a-SiO2 (4.1 OH/nm²), reaction O-[C4H12NSi]* + HfCl4 → O-HfCl3* + [C4H12NSi]Cl at a full inhibitor layer of bis(dimethylamino)dimethylsilane (bound by SiMe2(NMe2)2 + H* → SiC4H12N* + C2H7N; 2.1 per nm²), 1.45 nm² surface unit cell by r2SCAN+rVV10 (remark: not checked against measurements; from a constrained structure, not a true saddle; one patch of a glass that a learned potential made; the slab has a lower form) → transition-state energy relative to the separated reactants 0.27 eV, activation energy E_a referenced to the adsorbed state 1.37 eV